DFT results

PBE run on Fe5CuSe6 (R-3) finished: density = 7.069 g/cm³, mean distance to the nearest neighbour = 2.463 Å, lattice constant a = 6.588 Å, lattice constant c = 15.31 Å, mean distance from the Fe site to its 8 nearest neighbours = 2.531 Å
PBEsol run on CrTa2CN2 (Imm2) finished: density = 12.48 g/cm³, mean distance to the nearest neighbour = 2.090 Å, lattice constant a = 3.061 Å, lattice constant b = 4.300 Å, lattice constant c = 9.177 Å, mean distance from the Ta site to its 6 nearest neighbours = 2.172 Å
PBE run on TlGaBi2 (P4/mmm) finished: density = 9.719 g/cm³, mean distance to the nearest neighbour = 3.416 Å, lattice constant a = 4.830 Å, lattice constant c = 5.068 Å, mean distance from the Ga site to its 12 nearest neighbours = 3.472 Å
PBEsol run on Hg3Sb (Pmmm) finished: density = 11.90 g/cm³, mean distance to the nearest neighbour = 2.949 Å, lattice constant a = 3.256 Å, lattice constant b = 5.257 Å, lattice constant c = 5.897 Å, mean distance from the Hg site to its 12 nearest neighbours = 3.489 Å
r2SCAN run on Ta3NbC4 (Cmmm) finished: density = 12.70 g/cm³, mean distance to the nearest neighbour = 2.228 Å, lattice constant a = 6.325 Å, lattice constant b = 8.931 Å, lattice constant c = 3.165 Å, mean distance from the Nb site to its 6 nearest neighbours = 2.248 Å
PBEsol run on Pt3NiSi4 (R3) finished: density = 11.29 g/cm³, mean distance to the nearest neighbour = 2.389 Å, lattice constant a = 6.926 Å, lattice constant c = 8.036 Å, mean distance from the Pt site to its 13 nearest neighbours = 2.814 Å
PBE run on zinc-blende ZnS, (001)-plane biaxial strain: +3% finished: density = 3.941 g/cm³, mean distance to the nearest neighbour = 2.374 Å, shortest distance from S to its first shell of neighbours = 2.374 Å, longest distance from S to its first shell of neighbours = 2.374 Å, strain normal to the (001) plane = -3.559 %; vs lab value: unstrained ZnS (zinc blende, F-43m): density = 4.1 g/cm³ (average for mineral)
rev-vdW-DF2 run on AlInN2 (Pmma) finished: density = 4.156 g/cm³, mean distance to the nearest neighbour = 1.868 Å, lattice constant a = 7.000 Å, lattice constant b = 3.280 Å, lattice constant c = 5.910 Å, mean distance from the In site to its 3 nearest neighbours = 2.051 Å